DFT results

fluorinated monoclinic HfO2(-111) with a surface F density of 18.3 × 10¹⁴ cm⁻², C atom (bonded to 3 H, and to Hf of the surface) of intact adsorbed InMe3, at a coverage of 0.76/nm² / PBEsol ΔSCF on r2SCAN+rVV10 geometries (remark: its lab check passed, but had no case like this; the surface is metastable, as it has a lower form; partly dissociated, with a bond stretched by over 18%; at best metastable, as a reacted form is lower; a bond of the surface opens) / C 1s binding energy (referenced to the vacuum level of the adsorbate-free surface, calibrated to one measured line) 289.95 eV